First-principles data

Calculations on Gd$_{4}$Zr$_{3}$O$_{12}$ (P$\bar{1}$, no. 2) with r2SCAN yield a calculated band gap of 4.5 eV.

With HSE06, we obtain for Ge4As2Te7 (R-3m) a calculated band gap of 0.3 eV.

Calculations on IrSbSe$_{4}$ (C2/m, no. 12) with HSE06 yield a calculated band gap of 1.0 eV.

With HSE06, we obtain for Ba$_{5}$SrTa$_{36}$O$_{96}$ (C2, no. 5) a calculated band gap of 3.8 eV.

Calculations on Ga$_{2}$TeSe$_{2}$ (I4$_{1}$md, no. 109) (start: r²SCAN) with GW (G₀W₀@r2SCAN) yield a calculated band gap of 3.1 eV.

Calculations on Ag$_{3}$SbS$_{4}$ (Pmn2$_{1}$, no. 31) with r2SCANh yield a calculated band gap of 1.2 eV.

Calculations on spinel ZnIn$_{2}$O$_{4}$ (Fd$\bar{3}$m, no. 227) with G0W0 with spin-orbit coupling yield a calculated band gap of 3.2 eV.

With HSE06, we obtain for Mg2TaN3 (Cmc21) a calculated band gap of 4.2 eV.